A surface Mo atom (bonded to 10 Mo, and to O of the adsorbate; 0.1 Å above the adsorbate-free surface's top heavy atom; one of 4 alike) beside intact adsorbed Ti(OiPr)4 on bare Mo(110) surface (coverage 0.65 per nm²) was studied in PBEsol ΔSCF on r²SCAN+rVV10 geometries (remark: its lab check passed, but had no case like this), where its EB(Mo 3d5/2) (EF = 0, calibrated to one experimental line) equals 227.78 eV and its Mo 3d5/2 core-level shift with respect to the substrate line equals -0.11 eV.